AlAs in F-43m, No. 216, [110] compression with full transverse and shear relaxation by RPBE => true compressive stress at 0.8% compression 0.84 GPa, true compressive stress at 2% compression 2.14 GPa, true compressive stress at 4% compression 4.51 GPa, true compressive stress at 6% compression 7.08 GPa, true compressive stress at 8% compression 9.81 GPa, true compressive stress at 10% compression 12.9 GPa